Calculated properties

r2SCAN on r2SCAN+rVV10 geometries predicts that a surface Al atom (bonded to F and 3 N; 1.7 Å below the adsorbate-free surface's top heavy atom) beside intact adsorbed acetic acid on AlN(0001), with three F for every four top Al atoms (coverage 1.00 per nm²) (remark: the slab has an unscreened polarization field; a bond of the surface opens) has a Bader charge of Al (ground state) of 2.43 e and a Bader charge of Al (with the core hole, counting its charge) of 2.78 e.